cubic NiP2; LDA; net spin moment 0.0 μB/atom
Ca2AgCu6Pt7O24 (space group P-1); r2SCAN+U (remark: the magnetic order is undecided); maximum local magnetic moment 0.64 μB; magnetisation μ0M 0.08 T; absolute DOS spin polarization at EF 72 %
Ta3Si (space group P42/n); r²SCAN; shear modulus of elasticity 96 GPa; tensile modulus 251 GPa
Nb31CrGe15B (space group Cm, #8); r²SCAN; shear modulus of elasticity 101 GPa; tensile modulus 257 GPa
Sr21Eu2O24 (space group P2/m, #10); HSE; theoretical VBM–CBM gap 3.4 eV
K2TiSeS2 (space group C2/c, #15); r2SCAN+rVV10; crystal density 2.67 g cm⁻³; energy above the lowest-energy combination of other phases 60 meV atom⁻¹; atomization energy per atom 4.11 eV atom⁻¹
Ca2Si3O8 (space group P2_1/c, #14); HSE; average volume per atom 14 Å3/atom
ScRhO3 (space group Ibca, #73); r²SCAN; average volume per atom 11 Å3/atom
PbNi2Re2TeO14 (space group P3); r2SCAN+U+rVV10; average volume per atom 14 Å3/atom
BiAsS3 (space group Pnma); HSE; theoretical smallest valence-to-conduction band separation at the same k-point 1.18 eV
Bi2GeTeO8 (space group I-4); r²SCAN; formation energy -1.3 eV atom⁻¹
Sr6Nb2O11 (space group P1); r2SCAN+rVV10; shear modulus of elasticity 41 GPa; tensile modulus 107 GPa
Al3BN4 (space group I-42m, #121), (103) slab; r²SCAN; specific surface energy 2.4 J/m^2
PrZr2Ir2 (space group I4/mmm, #139); r²SCAN; shear modulus of elasticity 35 GPa; tensile modulus 97 GPa
LiGaO2 (space group Pna21), neutral O vacancy, O-rich; r²SCAN; defect formation energy 4.6 eV
CsDyMgSe3 (space group Cmcm, #63), As substituting for Se; r2SCAN, against HSE06's band edges (remark: 4f levels left out); donor level below the CBM 2.99 eV; EA − EV of the dopant 0.97 eV; min(ET − EV, EC − ET) for the deepest defect level 0.97 eV